Calculated properties

- GaAlS3 [Cmc21, no. 36], -0.75% biaxial strain parallel to (010): rev-vdW-DF2 calculated energy gap 2.45 eV
- ReMn2Ga [Fm-3m]: DFT-PBEsol calculated energy gap 0.00 eV